First-principles data

Q: What does RPBE ΔSCF on r2SCAN+rVV10 geometries give for a surface Mo atom (bonded to O and 10 Mo, and to C of the adsorbate; 1.1 Å below the adsorbate-free surface's top heavy atom; one of 2 alike) beside intact adsorbed hexafluorobutadiene on Mo(110)-(2×1)-O (θ = 1/2, 3-fold hollow sites) (areal coverage of 0.89 per square nanometer) (remark: its lab check passed, but had no case like this; a bond of the surface opens)?
A: The binding energy Eb of the molybdenum 3d5/2 level with respect to the Fermi energy after calibration to one experimental line is 227.93 eV and the Mo 3d5/2 BE shift from the substrate signal is 0.03 eV.